Formula	Method	Calculated largest spacing between adjacent energy levels near the Fermi level [eV]	Calculated HOMO-LUMO energy gap ΔE$_{HL}$ [eV]
Ruddlesden–Popper Ba$_3$Sn$_2$O$_7$	DD-r²SCANH	4.654	4.654